First-principles data

CaCoRhSi2 [#119] | r2SCAN | B0: 126 GPa